{"formula": "orthorhombic perovskite CaO₃V", "xc": "DFT-PBEsol", "density of states within about 0.4 eV of the Fermi energy [states/eV per atom]": 0.396}
{"formula": "AsIr₂La₂P₃Ru₂", "sg": "C2", "xc": "r2SCAN+SOC", "density of states within about 0.4 eV of the Fermi energy [states/eV per atom]": 0.450, "energy relative to the composition-weighted average of LaRuIrAs₂ and LaRuIrP₂ in their I4̄m2 forms [meV per atom]": -2.096}
{"formula": "CoGaMn₂", "sg": "F4̄3m", "case": "titanium atom occupying a cobalt lattice site, 1 in every 8 substituted", "xc": "DFT-r2SCAN", "remark": "doubtful", "density of states within about 0.4 eV of the Fermi energy [states/eV per atom]": 0.563, "electron spin polarization in an energy window around EF [%]": -16.96, "M_tot per cell [μB]": 60.18, "maximum site-projected spin moment [μB]": 3.648}
{"formula": "InS₄Se₄Ta₄", "sg": "F4̄3m", "xc": "r2SCAN+SOC", "density of states within about 0.4 eV of the Fermi energy [states/eV per atom]": 0.471}
{"formula": "Ag₆SnZn₆", "sg": "C2/m", "xc": "vdW-DF3-opt1", "density of states within about 0.4 eV of the Fermi energy [states/eV per atom]": 0.278}
{"formula": "NbMoCr2N2", "sg": "P4mm", "case": "neutral N vacancy (next to 1 Cr, 4 Mo and 1 Nb), 24-atom cell", "xc": "DFT-r2SCAN", "density of states within about 0.4 eV of the Fermi energy [states/eV per atom]": 0.449}
{"formula": "Co₅Fe₉Mn₂", "sg": "P4/mmm", "case": "nickel atom occupying a cobalt lattice site (site 3 of 3), 1 in every 10 substituted", "xc": "DFT-PBEsol", "density of states within about 0.4 eV of the Fermi energy [states/eV per atom]": 0.971, "electron spin polarization in an energy window around EF [%]": -1.21, "M_tot per cell [μB]": 66.44, "maximum site-projected spin moment [μB]": 2.545}
{"formula": "Ge₃Y₅", "sg": "P6₃/mcm", "xc": "HSE12s", "density of states within about 0.4 eV of the Fermi energy [states/eV per atom]": 0.449}
{"formula": "HfMoSi", "sg": "P31m", "case": "W substituting for Mo, 1 in 9", "xc": "DFT-HSE06", "density of states within about 0.4 eV of the Fermi energy [states/eV per atom]": 0.653}
{"formula": "Sr2Pd3AlSi4", "sg": "C222", "case": "Pt substituting for Pd (5-fold site), 1 in 9", "xc": "MVS", "density of states within about 0.4 eV of the Fermi energy [states/eV per atom]": 0.344}
{"formula": "Ir7In", "sg": "Fm-3m", "case": "neutral B interstitial, 32-atom cell", "xc": "DFT-PBEsol", "density of states within about 0.4 eV of the Fermi energy [states/eV per atom]": 0.787}
{"formula": "RhPd2Cu9", "sg": "P4/mmm", "xc": "r2SCAN+D3(BJ)-ATM", "density of states within about 0.4 eV of the Fermi energy [states/eV per atom]": 0.545}